[transition-state theory on rev-vdW-DF2//r²SCAN+rVV10] hydroxylated (101) face of α-cristobalite (SiO2) bearing 4.9 Q³ silanols per nm², etch step (*CH2)Si(CH3)3 + H2O(g) → *CH3 + Si(CH3)3(OH)(g) (H2O breaking the last Si-C back bond), cell area 1.63 nm² (remark: r2SCAN+rVV10 missed its lab check on barriers): log10 of the reaction rate per free site in s⁻¹ from the gas phase at 1 Torr and 25 °C = -22.0, log10 of the reaction rate per free site in s⁻¹ from the gas phase at 1 Torr and 250 °C = -12.2, log10 of the reaction rate per free site in s⁻¹ from the gas phase at 1 Torr and 600 °C = -6.9, log₁₀ of the surface reaction rate constant k (s⁻¹) from the adsorbed state at 25 °C = -20.1, log₁₀ of the surface reaction rate constant k (s⁻¹) from the adsorbed state at 250 °C = -6.6, log₁₀ of the surface reaction rate constant k (s⁻¹) from the adsorbed state at 600 °C = 0.6
[HSE06 ΔSCF on r²SCAN+rVV10 geometries] hydroxylated monoclinic HfO2(001), with 7.6 bridging OH per nm², S atom (bonded to 2 H, and to Hf of the surface; donating 2 H bonds to O) of intact adsorbed H2S, coverage 0.95 per nm² (remark: its lab check passed, but had no case like this): E_B(S 2p3/2) (adsorbate-free surface E_vac = 0, calibrated to one experimental line) = 168.89 eV
[r²SCAN+rVV10] β-Si3N4(0001) with surface densities of 6.0 nm⁻² for NH2 and 6.0 nm⁻² for NH, band of the bend of CH bonded to two C and Ru (mixed with the C-C stretch of CH bonded to two C and Ru; the highest in wavenumber of 7 such; 2 modes per cell) at the reacting site after the step Ru(chd)(CO)3 → Ru(chd)(CO)2* + CO (chd = 1,3-cyclohexadiene), 1.5 nm² surface cell (remark: the product may have lower forms): relative weight of the specified vibration in the band = 46 %
[HSE06 on r²SCAN geometries] ZnO (P63mc), wurtzite structure, in uniaxial strain normal to (0001), lateral lattice held (remark: on a coarse k-mesh that may miss the band edges): bandgap at the r2SCAN peak stress = 1.92 eV
[r2SCAN] SiC (P6_3mc, no. 186), Be_Si at the Si core of the basal-plane 90° Shockley partial dislocation, 4H polytype, Burgers vector 1/3⟨1-100⟩, line along ⟨11-20⟩, glide plane (0001), core structure: glide set, with the double-period reconstruction, one defect per 12.3 Å of line (remark: not checked against measurements): ε(+1/0) − E_VBM,bulk at the core = 0.56 eV, ε(0/-1) − E_VBM,bulk at the core = 1.84 eV, ε(-1/-2) − E_VBM,bulk at the core = 2.34 eV, 0/-1 charge-state transition energy in the bulk crystal, away from the dislocation, referenced to the bulk valence band edge = 0.14 eV, -1/-2 charge-state transition energy in the bulk crystal, away from the dislocation, referenced to the bulk valence band edge = 0.81 eV
[r²SCAN+rVV10] (2×1) Si(100) with one fluorine atom chemisorbed on each atom of the surface dimers, etch step F2(g) → F (on a further Si) + F (on the site's neighbour Ge and the site's own Si), with the surface's Ge-Si (the named bond) parted (the first reaction of F2 near the Si-Ge back bond of (*Ge)(*Si)(*SiF)SiF; Ge in place of one of the site's Si neighbours), cell area 1.18 nm² (remark: not checked against measurements): energy of adsorption before reaction (negative = favourable) = -0.19 eV, energy of the product state with respect to the non-interacting reactants = -5.87 eV
[RPBE on rescaled PBEsol geometries] Cu (Fm-3m, no. 225), adsorbed Si* on the (111) facet, unreconstructed vicinal (332) surface, close-packed B-type steps (triangular microfacet), terrace width 11.7 Å, one Si atom per 7.6 Å of step length (remark: the same calculation in r2SCAN+rVV10 missed its lab check): energy gain on moving from the preferred terrace site to the preferred step site (positive if more stable at the step) = 0.75 eV, change in step line energy upon Si segregation from the terrace to the step edge = -96 meV/Å, base-10 logarithm of the occupation of the most favourable step site relative to the most favourable terrace site (dilute Boltzmann approximation, 25 °C) = 12.6, base-10 logarithm of the occupation of the most favourable step site relative to the most favourable terrace site (dilute Boltzmann approximation, 200 °C) = 8.0, base-10 logarithm of the occupation of the most favourable step site relative to the most favourable terrace site (dilute Boltzmann approximation, 400 °C) = 5.6
[r²SCAN on HSE06 geometries] β-Ga2O3 (C2/m, no. 12), N–Fe complex (N_O–Fe_Ga), charge +1, spin 5/2, on the Ga site with 6 O at a mean 2.00 Å and the O site with 3 Ga at a mean 1.87 Å, about Cs symmetry, nucleus: Fe with 5 O at 1.94 to 2.13 Å and 1 N at 2.09 Å, part of the defect and with the most spin: net spin within the atom's Voronoi cell = 4.158 electrons
[rev-vdW-DF2] dissociation of adsorbed CH3CH2I into adsorbed CH2CH2I and H on CH2CHCH2-precovered Ru(0001) (2.9 CH2CHCH2 per nm²), supercell area of 1.02 nm² (remark: this method missed its lab check on clean surfaces' barriers; any barrier to entering the layer is left out): transition-state energy relative to the gas-phase reactant = -0.22 eV
[PBEsol ΔSCF on r²SCAN+rVV10 geometries] clean Ir(111), C atom (bonded to H, 2 C and Ru; C-C 1.50 Å, C-Ru 2.16 Å) of intact adsorbed RuCp2, coverage 0.98 × 10¹⁴ cm⁻² (remark: not checked against measurements; partly dissociated, with a bond stretched by over 18%; at best metastable, as a reacted form is lower): C 1s CLS (reference: C bonded to H, 2 C and Ru in RuCp2 gas, adsorbate-free surface WF added) = -0.86 eV